First-principles data

Calculations on monoclinic F6HK [C2/m] with r²SCAN yield an energy of formation of -1.21 eV/atom.
With r2SCAN+U, we obtain for monoclinic HfNpO6Sr2 [C2/m] an energy of formation of -3.57 eV/atom.
Calculations on rhombohedral FeNi2O6Sn [R3] with r2SCAN+U yield an energy of formation of -1.46 eV/atom.
Calculations on orthorhombic BaH3Rh [C222_1] with r²SCAN yield an energy of formation of -0.56 eV/atom.
With r²SCAN, we obtain for rhombohedral AcLa3O14Zr4 [R-3m] an energy of formation of -3.79 eV/atom.
Calculations on orthorhombic In8Nd4Ni7 [Cmmm] with r²SCAN yield an energy of formation of -0.45 eV/atom.
With r²SCAN, we obtain for monoclinic AgCa2Sn2 [C2/m] an energy of formation of -0.63 eV/atom.
Calculations on orthorhombic B5CuO10Tb [Ibam] with r2SCAN+U yield an energy of formation of -2.69 eV/atom.
Calculations on tetragonal Al4Cu3Sr2Zn [P-4m2] with r²SCAN yield an energy of formation of -0.24 eV/atom.
With r²SCAN, we obtain for rhombohedral Al2Cu7Y3 [R-3m] an energy of formation of -0.28 eV/atom.
Calculations on Y4MgAgAl2 [R-3m] with r²SCAN yield an energy of formation of -0.36 eV/atom.
With r2SCAN+rVV10, we obtain for triclinic C21H15BrO [P-1] an energy of formation of 0.00 eV/atom.